CH2CHCHC adsorbate on Co(0001)
functional: rev-vdW-DF2
remark: this method missed its lab check
formation energy (against CH4(g) and H2(g)): 3.78 eV

Ga_Al centre near the interface of Al2O3-capped GaN(0001), 4.9 Å into the amorphous Al2O3 from interface 2, the N face, (000-1), of GaN against Al2O3, at a site bonded to 5 O, Fermi level at the VBM of GaN, against α-Ga and fcc Al
functional: DFT (r2SCAN)
remark: one site in one model; not checked against measurements
formation energy (charge 0): 3.09 eV

HCOO adsorbed on Ir(211) precovered with 9.1 CO per nm², 1.09 nm² cell
functional: rev-vdW-DF2
remark: this method missed its lab check on clean surfaces
formation energy (against H2O(g), CH4(g) and H2(g)): 1.28 eV
change in adsorption energy from the clean surface (positive if weaker): 0.86 eV

Si on C's site near the interface of nitrided SiO2 on the polar faces of 4H-SiC, 0.4 Å into the 4H-SiC from interface 2, the C face, (000-1), of 4H-SiC against nitrided SiO2, at a site bonded to 1 O + 3 Si, Fermi level at the VBM of 4H-SiC, against Si and graphite
functional: hybrid DFT (HSE06)
remark: one site in one model; not checked against measurements
formation energy (charge +1): 0.06 eV
formation energy (charge 0): 0.18 eV

CH3CH(CH3)N adsorbed on Co/Si-terminated CoSi2(110)
functional: r2SCAN+rVV10//rev-vdW-DF2
remark: the same calculation in rev-vdW-DF2 missed its lab check
formation energy (against CH4(g), NH3(g) and H2(g)): 1.21 eV

CH3CHI adsorbed on Ru(0001) precovered with 0.6 cymene per nm², 1.59 nm² cell, cymene: p-cymene
functional: optB88-vdW//rev-vdW-DF2
remark: the same calculation in rev-vdW-DF2 missed its lab check on clean surfaces
formation energy (against CH4(g), HI(g) and H2(g)): 1.94 eV

CH2CCHC(CH2)O adsorbed on the (100) facet of NiAl with Al as the terminating layer
functional: r2SCAN+rVV10//rev-vdW-DF2
remark: the same calculation in rev-vdW-DF2 missed its lab check
formation energy (against CH4(g), H2O(g) and H2(g)): 3.54 eV

near-interface O vacancy in HfO2/GaN(0001), GaN(000-1)/a-HfO2, N face, interface 2, 4.7 Å into a-HfO2, site coordinated by 3 Hf, Fermi energy at the GaN valence-band edge, vs. O2 molecules
functional: hybrid DFT (HSE06)
remark: one site in one model; not converged with the cell's size; a lower structure may be missing; not checked against measurements
formation energy (charge +2): -0.69 eV

adsorbed SiH3 on NiSi(111) (mixed Ni/Si termination, CH2CHCH2 precoverage 1.7 nm⁻²), surface cell area 1.16 nm²
functional: r2SCAN+rVV10//rev-vdW-DF2
remark: the same calculation in rev-vdW-DF2 missed its lab check on clean surfaces
formation energy (against SiH4(g) and H2(g)): -0.96 eV
change in adsorption energy from the clean surface (positive if weaker): 0.02 eV

CH2C(CH)CH2 on the Al/Cu-terminated η2-CuAl(001) surface, with a the longest and b the shortest cell axis
functional: optB88-vdW//rev-vdW-DF2
remark: the same calculation in rev-vdW-DF2 missed its lab check
formation energy (against CH4(g) and H2(g)): 3.26 eV

SiHI2 adsorbed on Si-terminated Mo3Si(110) precovered with 3.7 N(CH3)2 per nm², 1.35 nm² cell
functional: rev-vdW-DF2
remark: this method missed its lab check on clean surfaces; the layer rearranges into a higher form than its reference, and a lower one may exist; the search may have missed a lower arrangement of the layer
formation energy (against HI(g), SiH4(g) and H2(g)): -2.57 eV

fluorine substituting for oxygen in amorphous indium gallium zinc oxide (In:Ga:Zn = 1:3:6), EF = EC, relative to ½F2 and ½O2, O site with neighbors Zn (1.92 Å), Zn (1.97 Å), Ga (2.03 Å) and In (2.23 Å) in the pristine host
functional: HSE06 (relaxed in HSE06)
remark: a learned potential made the glass; not checked against measurements; one site in one model; a lower form of another sort isn't counted
formation energy (charge +1): -0.50 eV

SiBrI2 on Si-terminated ZrSi2(021) (cell axes c < a < b)
functional: optB88-vdW//rev-vdW-DF2
remark: the same calculation in rev-vdW-DF2 missed its lab check; some starts fell apart, so it may be short-lived
formation energy (against HBr(g), SiH4(g), HI(g) and H2(g)): -3.62 eV

interstitial O atom in the vicinity of the a-HfO2/a-InGa3Zn2O8 interface, 0.7 Å into a-HfO2 from interface 1, q = +2: 2 O neighbors, q = -2: 2 Hf + 2 Zn neighbors, EF = E_VBM(a-InGa3Zn2O8), O2 molecule reference
functional: DFT (r2SCAN)
remark: one site in one model; not converged with the cell's size; not checked against measurements
formation energy (charge +2): -0.15 eV
formation energy (charge +1): 0.15 eV

Ni(tmeda)(C2H4)Cl adsorbed on Al-terminated Ni2Al3(10-11), tmeda: tetramethylethylenediamine
functional: optB88-vdW//rev-vdW-DF2
remark: the same calculation in rev-vdW-DF2 missed its lab check; some starts fell apart, so it may be short-lived
formation energy (against Ni(s), CH4(g), NH3(g), HCl(g) and H2(g)): 4.13 eV

N(CH3)2 adsorbed on the Al/Cu-terminated (101) surface of θ-CuAl2
functional: rev-vdW-DF2
remark: this method missed its lab check
formation energy (against CH4(g), NH3(g) and H2(g)): 0.79 eV